DFT results

PBE0-D3(BJ)//ωB97X-D3(BJ) run on gas-phase dissociation Ni(vtms)(CO)2 → Ni(CO)2 + SiMe3(vinyl), vtms: vinyltrimethylsilane (remark: not checked against measurements) finished: bond dissociation energy at 0 K = 1.57 eV
CCSD(T)//ωB97X-D3(BJ) run on gas-phase dissociation Nb(NEt2) → Nb + NEt2 (remark: not checked against measurements) finished: bond dissociation energy at 0 K = 3.55 eV
ωB97M-V//ωB97X-D3(BJ) run on gas-phase dissociation ScHEt2 → ScHEt + C2H5 (remark: not checked against measurements) finished: bond dissociation energy at 0 K = 2.86 eV
r2SCAN-D4//ωB97X-D3(BJ) run on gas-phase dissociation WO(NMe2)2 → W(NMe2)2 + O (remark: not checked against measurements; a ground state's spin is unsure) finished: bond dissociation energy at 0 K = 8.28 eV